the gas-phase dissociation AsOCl3 → AsCl3 + O
functional: ωB97M-V//ωB97X-D3(BJ)
remark: not checked against measurements
ΔE_diss(0 K): 2.86 eV

amorphous SiO2 surface bearing 4.1 OH groups per nm², reaction O-H* + Hf(NMe2)4 → O-Hf(NMe2)3* + HNMe2 (Hf(NMe2)4 = tetrakis(dimethylamido)hafnium) at a full inhibitor layer of pivalic acid (bound by tBuCOOH + OH* → C5H9O2* + H2O; 2.8 per nm²), in-plane cell area 1.45 nm²
functional: ωB97M-V//r2SCAN+rVV10
remark: not checked against measurements; one patch of a glass that a learned potential made; the slab has a lower form
adsorbed-product state energy with respect to the isolated reactants: -1.11 eV
reaction energy between isolated reactants and isolated products: -1.56 eV

H2S on p(2×2)-O/Ir(111), 0.25 ML O in fcc hollows, associative (non-dissociative) adsorption at 0.98 nm⁻²
functional: r2SCAN+rVV10
surface deformation energy: 0.10 eV
E(adsorbate in adsorbed geometry) − E(relaxed free adsorbate): 0.01 eV
ΔE_int of the deformed adsorbate and slab: -1.62 eV
non-local dispersion part of the adsorption energy: -0.27 eV
change in vibrational zero-point energy (ZPE) due to adsorption: 0.10 eV
largest harmonic wavenumber of the adsorbed species: 2564 cm^-1

HfZrO4 (Pc), vacancy of O next to a vacancy of O, polar orthorhombic phase, Hf and Zr in alternate (001) planes, charge -1, spin 1/2, on the O site with 2 Hf and 2 Zr at a mean 2.19 Å and the O site with 2 Hf and 2 Zr at a mean 2.19 Å, about C1 symmetry, nucleus: Zr with 6 O at 2.07 to 2.24 Å, 3.4 Å from the atom with the most spin
functional: PBEsol on HSE06 geometries
remark: this charge is never the stable one
N↑ − N↓ in the atom's Voronoi cell: 0.080 electrons

clean AlN(10-10) surface, N atom (in C2H6N; bonded to 2 C, and to Al of the surface) of the adsorbed product of the step Hf(NMe2)4 → Hf(NMe2)3* + NMe2*, adsorbed at an areal density of 1.08/nm²
functional: HSE06 ΔSCF on r2SCAN+rVV10 geometries
remark: not checked against measurements; the product may have lower forms
ΔEB(N 1s) vs. N bonded to 2 C and 1 Hf in Hf(NMe2)4(g): -0.29 eV

the gas-phase reaction Al(dmap)(CH3)2 → Al(CH3)2 + dmap, dmap: 1-dimethylamino-2-propoxide
functional: a collision-limit estimate on ωB97M-V//PBE0-D3(BJ) with Lindemann falloff
remark: not checked against measurements
lg(k_upper / s⁻¹) at 300 °C, 100 Pa of N2: -32.4

gaseous IrO2Br2⁺, singlet, cation of: dibromodioxoiridium
functional: ωB97X-D3(BJ)
charge on the Ir atom from Hirshfeld population analysis (HPA): 0.76 e
Hirshfeld charge on each O atom: -0.07 e
Hirshfeld charge on each Br atom: 0.19 e

Rh(211) with adsorbed CF2O
functional: r2SCAN+rVV10//rev-vdW-DF2
remark: the same calculation in rev-vdW-DF2 missed its lab check; some starts fell apart, so it may be short-lived; the slab's lower magnetic state isn't used
adsorbate binding energy (negative = attractive): -1.16 eV
formation energy relative to H2O(g), CH4(g), HF(g) and H2(g): 1.84 eV